Calculated properties

amorphous InGaZnO4 with a low mass density of 5.53 g cm⁻³, O vacancy holding one H (charge 0; as H on metal; the missing O was bonded to 1 Ga and 2 Zn; nearest metals Zn at 1.6 Å, Zn at 1.8 Å, Ga at 2.2 Å, Zn at 3.3 Å and Ga at 3.3 Å); DFT-HSE06 (remark: not checked against measurements; a learned potential made the glass); ΔE vs. the mean of the q+1 and q−1 charge states (state q never stable if ΔE > 0) 1.18 eV